DFT results

Formula	System	Theory	Remark	Result
wz-AlN with a cation-site Y concentration of 16.7%	(0001) epitaxial film, biaxial strain of +3%, alloy modelled by one Al40Y8N48 SQS, spatially uniform P reversal passing through hexagonal BN-like layers	DFT (LDA)	the same calculation in r2SCAN+rVV10 missed its lab check; real films switch at far lower fields	intrinsic coercive field from max. dE/dP along the path, forward switching 19.3 MV/cm; intrinsic coercive field from the maximum slope of the switching path, backward 19.2 MV/cm
disilazane adsorbed on bare Cu(111)	coverage 1.14 per nm², intact	rev-vdW-DF2	the same calculation in r2SCAN+rVV10 missed its lab check	electronic adsorption energy ΔE_ads, exothermic negative -0.66 eV
Si-Si cleavage by F⁻(aq) in SiGe modeled as the SiH2(OH)-Si(SiH3)(GeH3)2 cluster	extra explicit waters: 3, etchant: 1 M, mechanism: associative	ωB97M-V/SMD//B3LYP-D4	this method missed its lab check; the change with temperature is unreliable	Gibbs energy of activation at 80 °C taken as the largest increase from the reactants or any preceding minimum 59.1 kJ mol⁻¹; per-bond log10 TST rate (rate in s⁻¹) for 1 M etchant at T = 80 °C 4.1
gas-phase ion-pair dissociation e⁻ + MoH2F2 → MoH2F⁺ (rearranged) + F⁻ + e⁻	-	CCSD(T)//ωB97X-D3(BJ)	not checked against measurements; a ground state's spin is unsure	minimum energy thermochemically required for the reaction at 0 K 10.18 eV